compound; space group; case; functional; result
tetragonal Zn₂CdMgTe₄; #121; -; r2SCAN; theoretical VBM–CBM gap 1.79 eV
hexagonal V₂Ti₃Si₃; #193; (112̄2) slab; r2SCAN; surface energy per unit area 2.38 J m-2